atomic F adsorbed on bare wurtzite ZnO(10-10), coverage of 0.75 nm⁻²
functional: r²SCAN+rVV10
remark: a self-trapped state could be lower; the gap nearly closes, so it's sensitive to the cell and method
length of the shortest adsorbate-to-surface F-Zn bond: 1.99 angstrom